crystal; case; method; remark; log10 of the equilibrium fraction of formula units that are monomers (100 °C); log10 of the equilibrium fraction of formula units that are monomers (200 °C); log10 of the equilibrium fraction of formula units that are monomers (300 °C); log10 of the equilibrium fraction of formula units that are monomers (400 °C)
gaseous IrCl3; 10 Pa in 100 Pa of N2; PBE0-D3(BJ); "not checked against measurements; an entropy counts only the lowest spin's states; a ground state's spin is unsure"; -7.8; -4.6; -2.5; -1.0